Y$_5$Si$_2$B$_8$ [P4/mbm] | r²SCAN | cell volume per atom 14.2 Å3/atom
NF$_3$ (nitrogen trifluoride) [P2$_1$3], (110) slab | r2SCAN+rVV10 | surface energy σ 0.03 J m-2
Li$_3$Y$_2$AlN$_4$ [P$\bar{3}$m1] | r²SCAN | bulk modulus K 132 GPa
A15 Ta$_3$Sb | r²SCAN | ρ 15.08 g cm⁻³ | decomposition energy ΔE$_d$ (compound minus competing phases) -7 meV per atom | E$_{coh}$ 6.77 eV atom⁻¹ | electronic DOS g(E$_F$) 0.30 per eV per atom
Sc2WO6 [P321] | r2SCANh | static ε$_r$ 26.4
Li3W2N4 [P-6m2] | r²SCAN | E$_f$ -0.77 eV atom⁻¹
Mg$_2$NbO$_2$F$_3$ [Pmn2$_1$] | r2SCAN0 | net magnetic moment μ 0.00 μB/atom
InSi$_2$P [Pmn2$_1$] | r2SCAN+rVV10 | E$_f$ -0.13 eV atom⁻¹